Compound, Symmetry, Case, Functional, Calculated band gap [eV]
tetragonal intermetallic Hf4MnPd3, P4/mmm, at the lattice parameters of Ti4MnPd3, r2SCAN+rVV10, 0.00